First-principles data

Crystal & Method & Remark & Result \\
\hline
amorphous silicon lanthanum barium oxide (La/(Si+La+Ba) = 0.27, Ba/(Si+La+Ba) = 0.06) & r2SCAN+U with HSE06's shift & a learned potential made the glass & calculated Tauc gap 6.382 eV; refractive index at 633 nm 1.696 \\
amorphous Se-Sb (11 at.% Sb, balance Se) & r2SCAN with HSE06's shift & - & calculated Tauc gap 1.573 eV; refractive index at 1550 nm 2.691 \\
amorphous Al77La23 oxynitride with 17% N & r2SCAN+U with HSE06's shift & a learned potential made the glass & calculated Tauc gap 4.749 eV; refractive index at 633 nm 1.851 \\
amorphous S-Sb (38 at.% Sb, balance S) & r2SCAN with HSE06's shift & - & calculated Tauc gap 2.031 eV; refractive index at 1550 nm 2.620 \\
amorphous Ge-Se-Sb (37 at.% Se and 25 at.% Sb, balance Ge) & r2SCAN with HSE06's shift & a learned potential made the glass; this method failed a lab check: Tauc gap, between like materials & calculated Tauc gap 0.434 eV \\
amorphous Sb-S-Se (35 at.% S and 28 at.% Se, balance Sb) & r2SCAN with HSE06's shift & - & calculated Tauc gap 1.736 eV; refractive index at 1550 nm 2.863 \\
amorphous In13S66Te21 & r2SCAN with HSE06's shift & - & calculated Tauc gap 1.247 eV; refractive index at 1550 nm 2.695 \\
amorphous As21Sb16Se50Te13 & r2SCAN with HSE06's shift & - & calculated Tauc gap 1.375 eV; refractive index at 1550 nm 3.038 \\
amorphous Te-As-Sb (7 at.% As and 7 at.% Sb, balance Te) & r2SCAN with HSE06's shift & - & calculated Tauc gap 0.687 eV \\
amorphous Ga21Te79 & r2SCAN with HSE06's shift & - & calculated Tauc gap 0.854 eV \\
amorphous Ge-Sb-S-Te (27 at.% Sb, 25 at.% S and 7 at.% Te, balance Ge) & r2SCAN with HSE06's shift & a learned potential made the glass; this method failed a lab check: Tauc gap, between like materials & calculated Tauc gap 0.403 eV \\
amorphous Ge-Te-Se-As (25 at.% Te, 23 at.% Se and 9 at.% As, balance Ge) & r2SCAN with HSE06's shift & a learned potential made the glass; this method failed a lab check: Tauc gap, between like materials & calculated Tauc gap 0.613 eV \\
amorphous Se-S-Sb-Te (30 at.% S, 16 at.% Sb and 5 at.% Te, balance Se) & r2SCAN with HSE06's shift & - & calculated Tauc gap 1.492 eV; refractive index at 1550 nm 2.727 \\
amorphous As8Se64Te28 & r2SCAN with HSE06's shift & - & calculated Tauc gap 1.153 eV; refractive index at 1550 nm 3.124 \\
a-Al$_{33.3}$Ge$_{3.9}$La$_{2}$O$_{60.8}$ & r2SCAN+U with HSE06's shift & a learned potential made the glass & calculated Tauc gap 5.225 eV; refractive index at 633 nm 1.725 \\
amorphous SbSe$_9$ & r2SCAN with HSE06's shift & - & calculated Tauc gap 1.482 eV; refractive index at 1550 nm 2.724 \\
amorphous Se-Ga (19 at.% Ga, balance Se) & r2SCAN with HSE06's shift & - & calculated Tauc gap 1.373 eV \\
amorphous Se-Sb-In (27 at.% Sb and 7 at.% In, balance Se) & r2SCAN with HSE06's shift & - & calculated Tauc gap 1.470 eV; refractive index at 1550 nm 3.029 \\
amorphous Se-Sb-Te (23 at.% Sb and 19 at.% Te, balance Se) & r2SCAN with HSE06's shift & - & calculated Tauc gap 1.090 eV; refractive index at 1550 nm 3.390 \\
amorphous Sb27S73 & r2SCAN with HSE06's shift & - & calculated Tauc gap 1.931 eV; refractive index at 1550 nm 2.532 \\
amorphous Sb-Se-Ge-S (29 at.% Se, 16 at.% Ge and 7 at.% S, balance Sb) & r2SCAN with HSE06's shift & a learned potential made the glass; this method failed a lab check: Tauc gap, between like materials & calculated Tauc gap 0.621 eV \\
melt-quenched amorphous Si$_{29.6}$La$_{4.4}$O$_{65.9}$ & r2SCAN+U with HSE06's shift & a learned potential made the glass & calculated Tauc gap 6.680 eV; refractive index at 633 nm 1.550 \\
amorphous GeS & r2SCAN with HSE06's shift & a learned potential made the glass; this method failed a lab check: Tauc gap, between like materials & calculated Tauc gap 0.822 eV \\
amorphous In9Se91 & r2SCAN with HSE06's shift & - & calculated Tauc gap 1.446 eV; refractive index at 1550 nm 2.680 \\